{"compound": "tetragonal TaCu intermetallic", "space_group": "#129", "method": "r2SCAN", "density of states within about 0.2 eV of the Fermi level [states/eV per atom]": 0.894, "mean Fermi velocity [10⁵ m/s]": 3.369}